We ran DFT-PBEsol on Ba4Li3AgHf2S10 (P1) and found that its volume is 23 Å3/atom.
When Sr2UCu2S5 (C2/m) is calculated with DFT-PBEsol, the volume is 21 Å3/atom.
When Mg3CdCu6Ga2 (P3m1) is calculated with DFT (r2SCAN), the volume is 15 Å3/atom.
We ran DFT (r2SCAN) on Ac2Cd2AsPO2 (Imma) and found that its volume is 22 Å3/atom.
We ran DFT-PBEsol on Co3AgCu2 (P3m1) and found that its volume is 12 Å3/atom.
When Tl4InBr5 (I4/m) is calculated with DFT-PBEsol, the volume is 35 Å3/atom.
When MgIn8 (I4/mmm) is calculated with DFT-PBEsol, the volume is 25 Å3/atom.
When TiIn3 (I4/mmm) is calculated with DFT-PBEsol, the volume is 21 Å3/atom.
We ran MACE-MPA-0 (machine-learned potential) on CrIr4Ru (Amm2) and found that its volume is 14 Å3/atom.
When Sc2Hf3Co2 (P-1) is calculated with PET-OMat-S (machine-learned potential), the volume is 19 Å3/atom.
We ran HSE12s on PbGe5Se6 (P-62m) and found that its volume is 24 Å3/atom.
When LaMn2GeSi (I4mm) is calculated with DFT-PBEsol, the volume is 17 Å3/atom.